Calculated properties

clean ruthenium (0001) surface, reaction CoCp2 → C10H9Co* + H* (by C-H scission; CoCp2 = bis(cyclopentadienyl)cobalt) at a full inhibitor layer of acetic acid (bound by AcOH → C2H3O2* + ½ H2; 7.6 per nm²), 1.57 nm² supercell, gas pressure 10 Pa by transition-state theory on optB88-vdW//r2SCAN+rVV10 (remark: not checked against measurements; from a constrained structure, not a true saddle; the final products' energy is unknown; the inhibitors move aside, over an unknown barrier; with estimated vibrations) => log10 of the net rate per site in s⁻¹, ignoring competing reactions (150 °C) -61.6, log10 of the net rate per site in s⁻¹, ignoring competing reactions (250 °C) -50.0, log10 of the net rate per site in s⁻¹, ignoring competing reactions (350 °C) -42.1
TiN(111), with a full layer of O in the places of the next N, and H on one O in three, carrying the product of O-H* + WF6 → O-WF5* + HF, reaction WF5* + H2 → WHF4* + HF, 0.93 nm² cell, gas at 10 Pa by transition-state theory on optB88-vdW//r2SCAN+rVV10 (remark: not checked against measurements) => log10 of the net rate per site in s⁻¹, ignoring competing reactions (150 °C) -20.5, log10 of the net rate per site in s⁻¹, ignoring competing reactions (250 °C) -16.1, log10 of the net rate per site in s⁻¹, ignoring competing reactions (350 °C) -13.1, log10 of the net rate per site in s⁻¹, ignoring competing reactions (450 °C) -11.0
bare TiC(100) surface, reaction Hf(NMe2)4 → C8H23HfN4* + H* (by C-H scission; Hf(NMe2)4 = tetrakis(dimethylamido)hafnium), 1.21 nm² supercell, gas pressure 10 Pa by transition-state theory on r2SCAN+rVV10 (remark: this method missed its lab check on sticking probabilities; the product can fall back, so it assumes a further step that takes 1 s) => log10 of the net rate per site in s⁻¹, ignoring competing reactions (150 °C) -6.5, log10 of the net rate per site in s⁻¹, ignoring competing reactions (250 °C) -5.0, log10 of the net rate per site in s⁻¹, ignoring competing reactions (350 °C) -4.1, log10 of the net rate per site in s⁻¹, ignoring competing reactions (450 °C) -5.3
a-SiO<sub>2</sub> (4.1 OH/nm²), reaction Ru(tmm)(CO)3 → Ru(tmm)(CO)2* + CO (Ru(tmm)(CO)3 = tricarbonyl(trimethylenemethane)ruthenium) at a full inhibitor layer of phenol (bound by phenol + OH* → C6H5O* + H2O; 4.1 per nm²), less one molecule per cell,, 1.45 nm² supercell, gas pressure 10 Pa by transition-state theory on r2SCAN+rVV10 (remark: not checked against measurements; a product has no bond to the surface, and might desorb; from a constrained structure, not a true saddle; one patch of a glass that a learned potential made; the constraint may raise the top; the slab has a lower form; with estimated vibrations) => log10 of the net rate per site in s⁻¹, ignoring competing reactions (150 °C) -27.8, log10 of the net rate per site in s⁻¹, ignoring competing reactions (250 °C) -22.8, log10 of the net rate per site in s⁻¹, ignoring competing reactions (350 °C) -19.4